First-principles data

| Formula | Symmetry | Case | Theory | Remark | Isotropic part of the ¹⁷O hyperfine tensor [MHz] | Axial component of the ¹⁷O hyperfine tensor, (A∥ − A_iso)/2 [MHz] | ¹⁷O quadrupole coupling constant [MHz] | ∫(ρ↑ − ρ↓) dV over the atom's Voronoi cell [electrons] |
|---|---|---|---|---|---|---|---|---|
| monoclinic HfO2 | P21/c | F on O's site next to Nb on Hf's site, charge -1, spin 1/2, on the O site with 3 Hf at a mean 2.08 Å, about C1 symmetry, nucleus: O with 3 Hf at 2.12 to 2.20 Å and 1 Nb at 2.28 Å, 2.28 Å from the atom with the most spin | DD-PBE0 on HSE06 geometries | this charge is never the stable one | 2.18 | -3.51 | -1.01 | 0.045 |